DFT results

PBEsol ΔSCF on r²SCAN+rVV10 geometries run on hydroxylated hexagonal La2O3(0001) surface at a coverage of 10.0 OH nm⁻², Ta atom (in C8H20N2OTa; bonded to 2 N and O, and to 2 O of the surface) of the adsorbed product of the step O-Ta(NtBu)(NEt2)2* + H2O → O-Ta(NtBu)(NEt2)(OH)* + HNEt2 (earlier: Ta(NtBu)(NEt2)3 binds at O-H and loses NEt2 as HNEt2), θ = 0.83 nm⁻² (remark: not checked against measurements; one of several forms of this termination; the surface is metastable, as it has a lower form; the product may have lower forms; a little less sure, as it converged slowly; less sure for a transition metal in a compound) finished: core-level Ta 4f7/2 binding-energy shift (relative to Ta bonded to 4 N in gaseous Ta(NtBu)(NEt2)3) = -0.82 eV
r²SCAN ΔSCF on r²SCAN+rVV10 geometries run on bare cubic TaN(100), distorted, surface Ta atom (bonded to 4 N, and to O and C of the adsorbate; 0.5 Å below the adsorbate-free surface's top heavy atom; one of 2 alike) beside intact adsorbed CO2, coverage 0.65 per nm² (remark: its lab check passed, but had no case like this; the thin slab distorts; the surface is metastable, as it has a lower form; the slab is probably too thin, so it may be 0.4 eV off; a bond of the surface opens) finished: core-level Ta 4f7/2 binding-energy shift (relative to the substrate's own line) = -0.15 eV, initial-state part of the Ta 4f7/2 shift (relative to the substrate's own line) = -0.37 eV, final-state (screening) part of the Ta 4f7/2 shift (relative to the substrate's own line) = 0.22 eV